Simulation summary

formula; system; theory; remark; log10 of the net rate per site in s⁻¹, ignoring competing reactions (150 °C); log10 of the net rate per site in s⁻¹, ignoring competing reactions (250 °C); log10 of the net rate per site in s⁻¹, ignoring competing reactions (350 °C)
bare Ru(0001); "reaction HfCp(NMe2)3 → Hf(C5H5)(NMe2)2* + NMe2* (HfCp(NMe2)3 = (cyclopentadienyl)tris(dimethylamido)hafnium) at a full inhibitor layer of butylamine (bound by BuNH2 → C4H10N* + ½ H2; 2.5 per nm²), 1.57 nm² cell, gas at 10 Pa"; transition-state theory on r2SCAN+rVV10; "not checked against measurements; an unconfirmed saddle; the inhibitors move aside, over an unknown barrier; the product can fall back, so it assumes a further step that takes 1 s; with estimated vibrations"; -22.4; -19.7; -19.6